Computed values

crystal & space group & expt. & method & result \\
\hline
rhombohedral BiSbSeTe2 & R3m & - & PET-MAD-S 1.6+D3(BJ) (machine-learned potential) & elastic stiffness c44 21.88 GPa; polycrystalline Poisson's ratio ν (Hill average) 0.250 \\
hexagonal ordered Ta1.5Nb0.5VN3 & P-6 & - & PET-OMat-S (machine-learned potential) & elastic stiffness c44 162.4 GPa; Γ-point frequency of the computational cell's topmost phonon branch 712.2 cm^-1; mixing energy relative to TaNbN2 and TaVN2 in the P-6 structure 6.645 meV per atom; polycrystalline Poisson's ratio ν (Hill average) 0.279; longitudinal acoustic velocity (polycrystalline average) 6.911 km s⁻¹; isotropic aggregate V_S 3.827 km s⁻¹ \\
rhombohedral ordered Cd0.2Hg0.8Te & R3m & - & Stillinger-Weber (force field) & elastic stiffness c44 13.89 GPa \\
AgCuSn & I4/mmm & - & PET-OMat-S (machine-learned potential) & elastic stiffness c44 15.37 GPa; polycrystalline Poisson's ratio ν (Hill average) 0.378; longitudinal acoustic velocity (polycrystalline average) 3.481 km s⁻¹; isotropic aggregate V_S 1.544 km s⁻¹; Debye temperature from elastic constants 194.9 K \\
In2PAs & P3m1 & - & PET-OMAD-S+D3(BJ) (machine-learned potential) & elastic stiffness c44 23.37 GPa; polycrystalline Poisson's ratio ν (Hill average) 0.316; longitudinal acoustic velocity (polycrystalline average) 4.320 km s⁻¹; isotropic aggregate V_S 2.243 km s⁻¹; Debye temperature from elastic constants 252.3 K \\
w-aluminium nitride & - & C44 = 124 GPa (wurtzite), Poisson's ratio = 0.25 (hexagonal, ceramic), longitudinal speed of sound = 10127 m/s (wurtzite), transverse speed of sound = 6333 m/s (wurtzite), Debye temperature = 1150 K (wurtzite) & MACE-MPA-0 (machine-learned potential) & elastic stiffness c44 101.4 GPa; polycrystalline Poisson's ratio ν (Hill average) 0.246; longitudinal acoustic velocity (polycrystalline average) 10.00 km s⁻¹; isotropic aggregate V_S 5.806 km s⁻¹; Debye temperature from elastic constants 871.1 K \\
trigonal ordered In0.5Ga0.5S0.25Te0.75 & P3m1 & - & SevenNet-l3i5+D3(BJ) (machine-learned potential) & elastic stiffness c44 7.04 GPa; polycrystalline Poisson's ratio ν (Hill average) 0.337 \\
Sn2SeO3 & R-3m & - & MACE-MPA-0 (machine-learned potential) & elastic stiffness c44 39.66 GPa; Γ-point frequency of the computational cell's topmost phonon branch 495.4 cm^-1; polycrystalline Poisson's ratio ν (Hill average) 0.296; longitudinal acoustic velocity (polycrystalline average) 4.676 km s⁻¹; isotropic aggregate V_S 2.518 km s⁻¹; Debye temperature from elastic constants 321.5 K \\
tetragonal Zn2C & P4_2/mnm & - & PET-MAD-S 1.6 (machine-learned potential) & elastic stiffness c44 87.66 GPa; polycrystalline Poisson's ratio ν (Hill average) 0.276 \\
InGaSe2 & R3m & - & PET-OMAD-S+D3(BJ) (machine-learned potential) & elastic stiffness c44 15.05 GPa; polycrystalline Poisson's ratio ν (Hill average) 0.264 \\
trigonal Sc3GaIn2N6 & P31m & - & PET-OMAD-S (machine-learned potential) & elastic stiffness c44 51.00 GPa; Γ-point frequency of the computational cell's topmost phonon branch 610.1 cm^-1 \\
Rh4SbAs & R-3m & - & PET-OMAD-S (machine-learned potential) & elastic stiffness c44 70.92 GPa \\